Compound & System & Theory & Remark & Dissolution energy relative to bulk Mo [eV] & Solution energy relative to a free Mo atom [eV] \\
\hline
Mo_i in amorphous SiO2 & charge +1, Fermi level at mid-gap, mean over cells' lowest sites & r2SCAN+rVV10 on r2SCAN geometries & not checked against measurements; a learned potential made the glass & 4.12 & -1.87 \\